At the TPSS level, cubic perovskite CaH3Rb (+0.8% isotropic strain within the (001) plane) (remark: doubtful) shows a hole conductivity effective mass (directional harmonic mean) of 1.752 m₀.